Computed values

Calculations on Bi2O7Ru2 (space group Fd-3m) with DFT (r2SCAN) yield an occupation n_6s per Bi atom of 1.8, a centroid of the occupied Bi 6s PDOS (EF = 0) of -9.69 eV, an occupation n_6p per Bi atom of 1.3, a centroid of the occupied Bi 6p PDOS (EF = 0) of -5.34 eV, an occupation n_4d per Ru atom of 5.9 and a centroid of the occupied Ru 4d PDOS (EF = 0) of -3.39 eV.
With DFT (r2SCAN), we obtain for Bi(SO4)(OH) (space group P21/c) an occupation n_6s per Bi atom of 1.9, a bismuth 6s band centre (filled states only, valence band top at zero) of -8.05 eV, an occupation n_6p per Bi atom of 1.2, a bismuth 6p band centre (filled states only, valence band top at zero) of -4.49 eV, an occupation n_1s per H atom of 0.3 and a hydrogen 1s band centre (filled states only, valence band top at zero) of -5.63 eV.
Calculations on Ba8Bi3Br4Sb (space group R-3m) with r2SCAN+rVV10 yield an occupation n_5p per Ba atom of 6.0, a barium 5p band centre (filled states only, valence band top at zero) of -13.48 eV, an occupation n_6s per Bi atom of 1.8, a bismuth 6s band centre (filled states only, valence band top at zero) of -9.03 eV, an occupation n_6p per Bi atom of 5.0 and a bismuth 6p band centre (filled states only, valence band top at zero) of -0.51 eV.
With DFT (r2SCAN), we obtain for As3Ca2Rh4Ti (space group P-4m2) an occupation n_4p per As atom of 3.8 and a centroid of the occupied As 4p PDOS (EF = 0) of -4.36 eV.
With r2SCAN+rVV10, we obtain for C4H16In2N2Sb2Se7 (space group C2/c) an occupation n_5p per In atom of 1.4, an indium 5p band centre (filled states only, valence band top at zero) of -3.77 eV, an occupation n_5s per Sb atom of 1.8, an antimony 5s band centre (filled states only, valence band top at zero) of -7.99 eV, an occupation n_5p per Sb atom of 2.4 and an antimony 5p band centre (filled states only, valence band top at zero) of -2.75 eV.
With r2SCAN+U, we obtain for jarosite-type H6NaO14S2V3 an occupation n_2p per O atom of 5.0 and an oxygen 2p band centre (filled states only, valence band top at zero) of -4.72 eV.
Calculations on CoPtTe4 (space group P2/m) with r2SCAN+rVV10 yield an occupation n_5p per Te atom of 4.1 and a centroid of the occupied Te 5p PDOS (EF = 0) of -3.46 eV.
Calculations on PuH2Br6 (space group C2/c) with r2SCAN+rVV10 yield an occupation n_6d per Pu atom of 2.3, an occupation n_5f per Pu atom of 4.9, a plutonium 5f band centre (filled states only, valence band top at zero) of -1.30 eV, an occupation n_1s per H atom of 0.5, a hydrogen 1s band centre (filled states only, valence band top at zero) of -4.48 eV and an occupation n_4p per Br atom of 5.2.